Task: estimate the r2SCAN result for an In atom (with a share of the trapped electrons; neighbours O at 2.18, 2.20, 2.22 and 2.25 Å; nearest metal In at 2.80 Å; 2.76 Å from the defect) at interstitial H (charge -1; as a hydroxyl; nearest metals Ga at 2.4 Å, In at 2.6 Å, In at 2.8 Å, Ga at 2.8 Å and In at 2.8 Å) in low-density non-crystalline InGaZnO4 (mass density 5.53 g/cm³) (remark: not checked against measurements; a learned potential made the glass; the structure isn't a minimum in HSE06; metals trap two of the electrons, and in HSE06 such forms are almost never as stable as charge +1; includes a lasting rearrangement of the glass; without the cell's charged background, about 0.2 eV higher per unit of positive charge; with the core hole its sign may differ).
Answer: In 1s BE shift (initial state only) vs. mean In BE of the defect-free film 0.52 eV and initial-state ΔBE(In 1s) vs. the same atom without the defect 0.10 eV